α-Al2O3, Os-on-Al substitution, charge +3, spin 1, about C1 symmetry, nucleus: Al with 6 O at 1.78 to 2.17 Å, 2.92 Å from the atom with the most spin by PBEsol on HSE06 geometries (remark: the isotropic part lacks core polarization) -> isotropic ²⁷Al HFCC 7.83 MHz, axial part b of the aluminum-27 hyperfine interaction (A∥ = A_iso + 2b) 1.14 MHz